When bcc Pt is calculated with DFT-PBE (remark: doubtful), the energy relative to fcc is 103.0 meV/atom.
We ran DFT (r2SCAN) on body-centered cubic Ag (remark: doubtful: it includes the strain energy of another functional's geometry) and found that its energy relative to fcc is 40.69 meV/atom.
We ran CHGNet 0.3.0 (machine-learned potential) on bcc Ir and found that its energy relative to fcc is 105.5 meV/atom.
We ran PW91 on hcp Ni (remark: doubtful: it includes the strain energy of another functional's geometry) and found that its energy relative to fcc is 27.99 meV/atom.
We ran EAM (force field) on hcp Al and found that its energy relative to fcc is 27.79 meV/atom.